First-principles data

Crystal & Space group & Method & Result \\
\hline
potassium cerium indium bromide (KCeIn$_2$Br$_6$) & R3, rhombohedral & r²SCAN+U & ⟨q$_{Bader}$⟩(K) 0.86 e; ⟨q$_{Bader}$⟩(Ce) 1.99 e; ⟨q$_{Bader}$⟩(In) 0.75 e; ⟨q$_{Bader}$⟩(Br) -0.73 e \\
gold antimonide (AuSb$_4$) & P2$_1$/c, monoclinic & r²SCAN+rVV10 & ⟨q$_{Bader}$⟩(Au) -0.55 e; ⟨q$_{Bader}$⟩(Sb) 0.14 e \\
MgGeAs2 & I-42d & DFT-r2SCAN & ⟨q$_{Bader}$⟩(Mg) 1.59 e; ⟨q$_{Bader}$⟩(Ge) 0.55 e; ⟨q$_{Bader}$⟩(As) -1.07 e \\
calcium lanthanum tin oxide (Ca$_2$LaSnO) & P4/mmm, tetragonal & DFT-r2SCAN & ⟨q$_{Bader}$⟩(Ca) 1.30 e; ⟨q$_{Bader}$⟩(La) 1.28 e; ⟨q$_{Bader}$⟩(Sn) -2.35 e; ⟨q$_{Bader}$⟩(O) -1.53 e \\
ZrNb3C4 & R-3m & DFT-r2SCAN & ⟨q$_{Bader}$⟩(Zr) 1.96 e; ⟨q$_{Bader}$⟩(Nb) 1.86 e; ⟨q$_{Bader}$⟩(C) -1.88 e \\
rubidium sodium iridium oxide (Rb$_2$NaIrO$_6$) & Fm$\bar{3}$m, cubic & DFT-r2SCAN & ⟨q$_{Bader}$⟩(Rb) 0.89 e; ⟨q$_{Bader}$⟩(Na) 0.89 e; ⟨q$_{Bader}$⟩(Ir) 2.75 e; ⟨q$_{Bader}$⟩(O) -0.90 e \\
intermetallic IrPdZnSn & I$\bar{4}$m2, tetragonal & DFT-r2SCAN & ⟨q$_{Bader}$⟩(Ir) -1.00 e; ⟨q$_{Bader}$⟩(Pd) -0.41 e; ⟨q$_{Bader}$⟩(Zn) 0.56 e; ⟨q$_{Bader}$⟩(Sn) 0.85 e \\
indium tin iodide (In$_3$SnI$_5$) & P2$_1$/c, monoclinic & r²SCAN+rVV10 & ⟨q$_{Bader}$⟩(In) 0.64 e; ⟨q$_{Bader}$⟩(Sn) 0.96 e; ⟨q$_{Bader}$⟩(I) -0.58 e \\
potassium radium chloride (K$_2$RaCl$_4$) & Cmcm, orthorhombic & r²SCAN+rVV10 & ⟨q$_{Bader}$⟩(K) 0.85 e; ⟨q$_{Bader}$⟩(Ra) 1.65 e; ⟨q$_{Bader}$⟩(Cl) -0.84 e \\
A15 W$_3$Si & Pm$\bar{3}$n, cubic & DFT-r2SCAN & ⟨q$_{Bader}$⟩(W) 0.16 e; ⟨q$_{Bader}$⟩(Si) -0.47 e \\
Y4RhIr3 & P4/mmm & DFT-r2SCAN & ⟨q$_{Bader}$⟩(Y) 1.68 e; ⟨q$_{Bader}$⟩(Rh) -1.36 e; ⟨q$_{Bader}$⟩(Ir) -1.78 e \\
rubidium beryllium uranium sulfide (RbBeUS$_4$) & P2$_1$/m, monoclinic & DFT-r2SCAN & ⟨q$_{Bader}$⟩(Rb) 0.85 e; ⟨q$_{Bader}$⟩(Be) 1.67 e; ⟨q$_{Bader}$⟩(U) 2.21 e; ⟨q$_{Bader}$⟩(S) -1.18 e \\
spinel MgRh2O4 & Fd-3m & DFT-r2SCAN & ⟨q$_{Bader}$⟩(Mg) 1.75 e; ⟨q$_{Bader}$⟩(Rh) 1.36 e; ⟨q$_{Bader}$⟩(O) -1.12 e \\
strontium tantalum oxide (SrTaO$_3$) & P4/mbm, tetragonal & DFT-r2SCAN & ⟨q$_{Bader}$⟩(Sr) 1.62 e; ⟨q$_{Bader}$⟩(Ta) 2.59 e; ⟨q$_{Bader}$⟩(O) -1.40 e \\
Mg4Pt3Ag & R-3m & DFT-r2SCAN & ⟨q$_{Bader}$⟩(Mg) 1.62 e; ⟨q$_{Bader}$⟩(Pt) -1.89 e; ⟨q$_{Bader}$⟩(Ag) -0.80 e \\
barium vanadium oxide (BaV$_8$O$_{16}$) & P$\bar{1}$, triclinic & r²SCAN+U & ⟨q$_{Bader}$⟩(Ba) 1.72 e; ⟨q$_{Bader}$⟩(V) 2.16 e; ⟨q$_{Bader}$⟩(O) -1.19 e \\
In4PbBi3 & I4/mcm & r²SCAN+rVV10 & ⟨q$_{Bader}$⟩(In) 0.18 e; ⟨q$_{Bader}$⟩(Pb) 0.29 e; ⟨q$_{Bader}$⟩(Bi) -0.34 e \\
Ni1 O6 Sn1 Te1 & P$\bar{3}$1c, trigonal & r²SCAN+U & ⟨q$_{Bader}$⟩(Ni) 1.44 e; ⟨q$_{Bader}$⟩(Sn) 2.57 e; ⟨q$_{Bader}$⟩(Te) 3.41 e; ⟨q$_{Bader}$⟩(O) -1.24 e \\
lithium neodymium germanide (Li$_2$Nd$_2$Ge$_3$) & Cmcm, orthorhombic & DFT-r2SCAN & ⟨q$_{Bader}$⟩(Li) 0.83 e; ⟨q$_{Bader}$⟩(Nd) 1.42 e; ⟨q$_{Bader}$⟩(Ge) -1.50 e \\
Co1 Fe1 Ge1 Si1 & P2$_1$, monoclinic & DFT-r2SCAN & ⟨q$_{Bader}$⟩(Fe) -0.09 e; ⟨q$_{Bader}$⟩(Co) -0.26 e; ⟨q$_{Bader}$⟩(Ge) 0.03 e; ⟨q$_{Bader}$⟩(Si) 0.31 e \\
intermetallic Ba$_8$RhPt$_2$Au & P2/m, monoclinic & DFT-r2SCAN & ⟨q$_{Bader}$⟩(Ba) 0.92 e; ⟨q$_{Bader}$⟩(Rh) -1.99 e; ⟨q$_{Bader}$⟩(Pt) -1.88 e; ⟨q$_{Bader}$⟩(Au) -1.61 e \\
strontium calcium cobalt fluoride (SrCaCoF$_6$) & P$\bar{3}$1c, trigonal & r²SCAN+U & ⟨q$_{Bader}$⟩(Sr) 1.74 e; ⟨q$_{Bader}$⟩(Ca) 1.67 e; ⟨q$_{Bader}$⟩(Co) 1.54 e; ⟨q$_{Bader}$⟩(F) -0.83 e \\
Sc4RuGa3 & P4/mmm & DFT-r2SCAN & ⟨q$_{Bader}$⟩(Sc) 1.43 e; ⟨q$_{Bader}$⟩(Ru) -1.76 e; ⟨q$_{Bader}$⟩(Ga) -1.32 e \\
calcium tungsten oxide (Ca$_2$WO$_5$) & Pnma, orthorhombic & DFT-r2SCAN & ⟨q$_{Bader}$⟩(Ca) 1.63 e; ⟨q$_{Bader}$⟩(W) 3.13 e; ⟨q$_{Bader}$⟩(O) -1.28 e \\
francium chromium selenide (FrCr$_5$Se$_8$) & C2/m, monoclinic & DFT-r2SCAN & ⟨q$_{Bader}$⟩(Fr) 0.82 e; ⟨q$_{Bader}$⟩(Cr) 1.26 e; ⟨q$_{Bader}$⟩(Se) -0.89 e \\
orthorhombic lithium thiogallate & - & DFT-r2SCAN & ⟨q$_{Bader}$⟩(Li) 0.89 e; ⟨q$_{Bader}$⟩(Ga) 1.34 e; ⟨q$_{Bader}$⟩(S) -1.12 e \\
sodium thallium yttrium chloride (NaTlYCl$_5$) & C2/c, monoclinic & r²SCAN+rVV10 & ⟨q$_{Bader}$⟩(Na) 0.88 e; ⟨q$_{Bader}$⟩(Tl) 0.79 e; ⟨q$_{Bader}$⟩(Y) 2.19 e; ⟨q$_{Bader}$⟩(Cl) -0.77 e \\
Cs1 Cu1 P1 S3 & P2$_1$/c, monoclinic & r²SCAN+rVV10 & ⟨q$_{Bader}$⟩(Cs) 0.83 e; ⟨q$_{Bader}$⟩(Cu) 0.45 e; ⟨q$_{Bader}$⟩(P) 1.26 e; ⟨q$_{Bader}$⟩(S) -0.85 e \\
intermetallic CoNiRh & P2$_1$/m, monoclinic & DFT-r2SCAN & ⟨q$_{Bader}$⟩(Co) 0.24 e; ⟨q$_{Bader}$⟩(Ni) 0.07 e; ⟨q$_{Bader}$⟩(Rh) -0.31 e \\
silver palladium chloride (Ag$_2$PdCl$_5$) & Cmcm, orthorhombic & r²SCAN+rVV10 & ⟨q$_{Bader}$⟩(Ag) 0.66 e; ⟨q$_{Bader}$⟩(Pd) 0.89 e; ⟨q$_{Bader}$⟩(Cl) -0.44 e \\
titanium chromium boride (Ti$_2$CrB$_2$) & P4/mbm, tetragonal & DFT-r2SCAN & ⟨q$_{Bader}$⟩(Ti) 1.42 e; ⟨q$_{Bader}$⟩(Cr) 0.06 e; ⟨q$_{Bader}$⟩(B) -1.45 e \\
MgPt & P4/mmm & DFT-r2SCAN & ⟨q$_{Bader}$⟩(Mg) 1.63 e; ⟨q$_{Bader}$⟩(Pt) -1.63 e \\